Simulation summary

Within r²SCAN, Pt2NiGa (Fmmm) is found to have a formation enthalpy of -0.47 eV atom⁻¹. Within r²SCAN, Ti7Tl2Ga2B8 (Pm) (no spin) is found to have a formation enthalpy of -0.76 eV atom⁻¹. Within r²SCAN, NaCuHgHfO₄ (P2/c, #13) is found to have a formation enthalpy of -1.97 eV atom⁻¹. Within r2SCAN+rVV10, tantalum trisulfide (C2/m, #12) is found to have a formation enthalpy of -0.95 eV atom⁻¹. LiGaAl2O2N2 (P-4m2) was studied in HSE, where its formation enthalpy equals -1.89 eV atom⁻¹. Within r²SCAN, Hf₃TiB₈O₂₀ (P1, #1) is found to have a formation enthalpy of -2.96 eV atom⁻¹. Within r²SCAN, Ta12Nb3Hg3N7 (C2/m) is found to have a formation enthalpy of -0.83 eV atom⁻¹. SrHf(BO3)2 (R-3) was studied in r²SCAN, where its formation enthalpy equals -3.21 eV atom⁻¹. Cd₂SiS₄ (I4̄2m, #121) was studied in r2SCAN+rVV10, where its formation enthalpy equals -0.79 eV atom⁻¹. Within r²SCAN, TaSbO₄F₂ (P3₂, #145) is found to have a formation enthalpy of -2.50 eV atom⁻¹. ZnGaAlTeSe₃ (P1, #1) was studied in r2SCAN+rVV10, where its formation enthalpy equals -0.76 eV atom⁻¹. Within r²SCAN, Nb₃VO₄ (Pm3̄n, #223) is found to have a formation enthalpy of -2.22 eV atom⁻¹. Pd₂AlO₆ (Cmmm, #65) was studied in r²SCAN, where its formation enthalpy equals -1.11 eV atom⁻¹. Within r2SCAN+U, SrCa2N2 (Ibca) is found to have a formation enthalpy of -0.84 eV atom⁻¹. Within r²SCAN, Rb₇Cu₅Nb₄O₄Te₁₂ (P4₂/mcm, #132) is found to have a formation enthalpy of -1.06 eV atom⁻¹. luzonite-type In3GaAs4 (P-43m) was studied in r2SCAN+rVV10, where its formation enthalpy equals -0.37 eV atom⁻¹. Within r²SCAN, Nb₁₁VSi₁₁B (Imm2, #44) is found to have a formation enthalpy of -0.59 eV atom⁻¹. Within r²SCAN, WReAl₂B₂ (Amm2, #38) is found to have a formation enthalpy of -0.25 eV atom⁻¹. Within r2SCAN+rVV10, Zn₈In₈Sb₈HTe₈ (Cm, #8) is found to have a formation enthalpy of -0.27 eV atom⁻¹. Within r²SCAN, Zr₄O₂N₃ (P3̄m1, #164) is found to have a formation enthalpy of -2.40 eV atom⁻¹. Within r²SCAN, Ca₂ZnSn (Fm3̄m, #225) is found to have a formation enthalpy of -0.55 eV atom⁻¹. Within r²SCAN, HfNi4Ga (F-43m) is found to have a formation enthalpy of -0.42 eV atom⁻¹. Within HSE, Ba₁₆CaPt₇O₂₄ (Amm2, #38) is found to have a formation enthalpy of -2.11 eV atom⁻¹. K₅YZr₃Se₈ (P3m1, #156) was studied in r2SCAN+rVV10, where its formation enthalpy equals -1.57 eV atom⁻¹.